| formula | space group | theory | remark | energy of mixing from InSb and InN in the F-43m structure [meV/atom] |
|---|---|---|---|---|
| In₄SbN₃ | #215 | PBE | doubtful: it includes the strain energy of another functional's geometry | 316.2 |